Simulation summary

An O atom (bonded to 2 In, 1 Ga and 1 Zn; 2.55 Å from the defect) at an O vacancy holding two H (charge 0; as two H on metals; the missing O was bonded to 3 In and 1 Zn; nearest metals Zn at 1.9 Å, In at 2.2 Å, In at 2.2 Å, In at 2.3 Å and Ga at 3.1 Å) in a-InGaZnO4 model prepared by cooling at 3 K/ps was studied in r²SCAN (remark: such values missed their lab check; a learned potential made the glass), where its ¹⁷O NMR quadrupolar coupling parameter C_Q equals -2.07 MHz and its η_Q equals 0.71.